deposition of solid W from gaseous WF6 and Zn(C2H5)2 by WF6 + 6 Zn(C2H5)2 → W + 6 Zn(C2H5)F + 6 C2H4 + 3 H2, with all other species gaseous | ωB97M-V with measured sublimation enthalpies (remark: this method missed its lab check) | reaction enthalpy at 298 K: 3.47 eV
reaction Ni(dmap)2(g) + 2 Al(C2H5)3(g) → Ni(s) + 2 Al(C2H5)2(dmap)(g) + 2 C2H4(g) + H2(g), dmap: 1-dimethylamino-2-propoxide | ωB97M(2) with measured sublimation enthalpies (remark: the same calculation in ωB97M-V missed its lab check) | reaction enthalpy at 298 K: -1.89 eV
reaction Co(tmeda)Cl2(g) + 1/2 (CH3)3CNH2(g) → Co(s) + 5/6 tmeda(g) + 1/2 CH3C(CH2)NH2(g) + 7/12 C2H4(g) + 1/3 HCN(g) + 2 HCl(g), tmeda: tetramethylethylenediamine | ωB97M(2) with measured sublimation enthalpies (remark: the same calculation in ωB97M-V missed its lab check) | reaction enthalpy at 298 K: 3.14 eV
reaction 1/2 [Cu(Me-amd)]2(g) + 1/8 O2(g) → Cu(s) + 3/4 HMe-amd(g) + 1/4 CH3NC(CH3)NCO(g), HMe-amd: N,N'-dimethylacetamidine, Me-amd: N,N'-dimethylacetamidinate | ωB97M-V with measured sublimation enthalpies (remark: this method missed its lab check) | reaction enthalpy at 298 K: -0.80 eV
overall reaction Mo(C6H6)2(g) + 8 SiHCl3(g) = MoSi2(s) + 2 C6H6(g) + 6 SiCl4(g) + 4 H2(g) | ωB97M(2) with measured sublimation enthalpies and rev-vdW-DF2's formation energy of the solid (remark: the same calculation in ωB97M-V missed its lab check) | reaction enthalpy at 298 K: -2.78 eV
reaction Pt(acac)2(g) + 6 O2(g) → Pt(s) + 6 CO2(g) + 4 CO(g) + 7 H2(g), acac: acetylacetonate | CCSD(T) with measured sublimation enthalpies | reaction enthalpy at 298 K: -22.73 eV
the reaction ScCp2Cl(g) + 2 SiH4(g) → ScSi(s) + 2 CpH(g) + SiH3Cl(g) + 3/2 H2(g) | CCSD(T) with measured sublimation enthalpies and rev-vdW-DF2's formation energy of the solid | reaction enthalpy at 298 K: 1.89 eV
reaction 2 [AlH(CH3)2]2(g) + 1/4 [CuCl]4(g) → CuAl(s) + 2 Al(CH3)3(g) + Al(CH3)2Cl(g) + 2 H2(g) | CCSD(T) with measured sublimation enthalpies and rev-vdW-DF2's formation energy of the solid | reaction enthalpy at 298 K: -0.19 eV
net deposition reaction 5MoOCl4(g) + 32SiHCl3(g) = Mo5Si3(s) + 29SiCl4(g) + 11H2(g) + 5H2O(g) | ωB97M(2) with measured sublimation enthalpies and rev-vdW-DF2's formation energy of the solid (remark: the same calculation in ωB97M-V missed its lab check) | reaction enthalpy at 298 K: -20.17 eV
reaction Ni(iPr-amd)2(g) + 4 SiH2Cl2(g) → NiSi2(s) + 2 SiCl2(g) + 6 C2H4(g) + 4 HCN(g) + 5 H2(g) + 4 HCl(g), iPr-amd: N,N'-diisopropylacetamidinate | ωB97M(2) with measured sublimation enthalpies and rev-vdW-DF2's formation energy of the solid (remark: the same calculation in ωB97M-V missed its lab check) | reaction enthalpy at 298 K: 15.00 eV
reaction 13 Al(C2H5)3(g) + 5 Ni(CH2CHCH2)2(g) → Ni5Al3(s) + 10 Al(CH2CHCH2)(C2H5)2(g) + 19/2 C2H4(g) + 19/2 C2H6(g) | ωB97M-V with measured sublimation enthalpies and rev-vdW-DF2's formation energy of the solid (remark: this method missed its lab check) | reaction enthalpy at 298 K: -10.53 eV
reaction 2 Ni(iPr-amd)2(g) + 3/2 SiH3Cl(g) → Ni2Si(s) + 4 CH3CH(CH3)NC(CH3)NC(CH3)CH3(g) + 1/2 SiHCl3(g) + 4 H2(g), iPr-amd: N,N'-diisopropylacetamidinate | ωB97M-V with measured sublimation enthalpies and rev-vdW-DF2's formation energy of the solid (remark: this method missed its lab check) | reaction enthalpy at 298 K: -0.70 eV
the reaction 31 Ni(acac)2(g) + 12 SiHCl3(g) + 43 H2(g) → Ni31Si12(s) + 62 CH2CCHCCH(g) + 36 HCl(g) + 124 H2O(g), acac: acetylacetonate | ωB97M-V with measured sublimation enthalpies and rev-vdW-DF2's formation energy of the solid (remark: this method missed its lab check) | reaction enthalpy at 298 K: 214.89 eV
reaction Co(iPr-dad)2(g) + 4 SiH3Cl(g) → CoSi2(s) + 2 CH3CCH(g) + 2 SiCl2(g) + 3 C2H4(g) + 4 HCN(g) + 10 H2(g), iPr-dad: 1,4-diisopropyl-1,4-diazabutadiene | ωB97M-V with measured sublimation enthalpies and rev-vdW-DF2's formation energy of the solid (remark: this method missed its lab check) | reaction enthalpy at 298 K: 12.47 eV